Computed values

HSE06 run on CaF6Mn in No. 148 finished: largest magnitude of the magnetisation integrated over one Mn-centred atomic sphere = 2.53 Bohr magnetons
HSE06 run on Rb3Tl3MnCl8 in R-3m finished: largest magnitude of the magnetisation integrated over one Mn-centred atomic sphere = 4.54 Bohr magnetons
HSE06 run on Ba3MnPu2O9 in P-3m1 finished: largest magnitude of the magnetisation integrated over one Mn-centred atomic sphere = 4.04 Bohr magnetons, largest magnitude of the magnetisation integrated over one Pu-centred atomic sphere = 3.01 Bohr magnetons
HSE06 run on C12H14CuN4O5 in No. 5 finished: largest magnitude of the magnetisation integrated over one Cu-centred atomic sphere = 0.74 Bohr magnetons
HSE06 run on PrMn7O12 in C2/m (remark: 4f moments left out) finished: largest magnitude of the magnetisation integrated over one Mn-centred atomic sphere = 3.49 Bohr magnetons
HSE06 run on CuO8P2SrZn in No. 2 finished: largest magnitude of the magnetisation integrated over one Cu-centred atomic sphere = 0.78 Bohr magnetons
HSE06 run on Ag6F12Sb in No. 148 finished: largest magnitude of the magnetisation integrated over one Ag-centred atomic sphere = 0.11 Bohr magnetons
HSE06 run on Ac2MgMoO6 in No. 2 finished: largest magnitude of the magnetisation integrated over one Mo-centred atomic sphere = 1.04 Bohr magnetons
HSE06 run on IrMnO4 in No. 65 finished: largest magnitude of the magnetisation integrated over one Mn-centred atomic sphere = 3.12 Bohr magnetons, largest magnitude of the magnetisation integrated over one Ir-centred atomic sphere = 0.67 Bohr magnetons, largest magnitude of the magnetisation integrated over one O-centred atomic sphere = 0.18 Bohr magnetons
HSE06 run on Ag3CeCs2F12 in No. 5 finished: largest magnitude of the magnetisation integrated over one Ag-centred atomic sphere = 0.60 Bohr magnetons, largest magnitude of the magnetisation integrated over one F-centred atomic sphere = 0.17 Bohr magnetons
HSE06 run on cerium arsenate (CeAsO4) in No. 14 finished: largest magnitude of the magnetisation integrated over one Ce-centred atomic sphere = 0.95 Bohr magnetons
HSE06 run on F6MoZn in No. 163 finished: largest magnitude of the magnetisation integrated over one Mo-centred atomic sphere = 1.12 Bohr magnetons
HSE06 run on K2Co(OH)6 in R-3 finished: largest magnitude of the magnetisation integrated over one Co-centred atomic sphere = 1.02 Bohr magnetons
HSE06 run on CaLa2O6V in No. 14 finished: largest magnitude of the magnetisation integrated over one V-centred atomic sphere = 0.79 Bohr magnetons
HSE06 run on Tutton salt Cs2Co(SO4)2·6H2O finished: largest magnitude of the magnetisation integrated over one Co-centred atomic sphere = 2.66 Bohr magnetons
HSE06 run on Cl6RbTlW in No. 163 finished: largest magnitude of the magnetisation integrated over one W-centred atomic sphere = 1.22 Bohr magnetons
HSE06 run on Cl6In2U in No. 14 finished: largest magnitude of the magnetisation integrated over one U-centred atomic sphere = 1.87 Bohr magnetons
HSE06 run on FMnO4P in No. 14 finished: largest magnitude of the magnetisation integrated over one Mn-centred atomic sphere = 2.56 Bohr magnetons
HSE06 run on S8Ti4Zr in No. 166 finished: largest magnitude of the magnetisation integrated over one Ti-centred atomic sphere = 0.60 Bohr magnetons
HSE06 run on AsCeORh in No. 129 finished: largest magnitude of the magnetisation integrated over one Ce-centred atomic sphere = 0.92 Bohr magnetons
HSE06 run on Al2AmCeO6 in No. 44 finished: largest magnitude of the magnetisation integrated over one Am-centred atomic sphere = 5.51 Bohr magnetons, largest magnitude of the magnetisation integrated over one Ce-centred atomic sphere = 0.94 Bohr magnetons
HSE06 run on CsO6W2 in No. 141 finished: largest magnitude of the magnetisation integrated over one W-centred atomic sphere = 0.23 Bohr magnetons
HSE06 run on langasite Ba3Fe3O14Si2Ta finished: largest magnitude of the magnetisation integrated over one Fe-centred atomic sphere = 3.85 Bohr magnetons, largest magnitude of the magnetisation integrated over one O-centred atomic sphere = 0.16 Bohr magnetons
HSE06 run on FeO5Y2 in No. 62 finished: largest magnitude of the magnetisation integrated over one Fe-centred atomic sphere = 3.23 Bohr magnetons, largest magnitude of the magnetisation integrated over one O-centred atomic sphere = 0.24 Bohr magnetons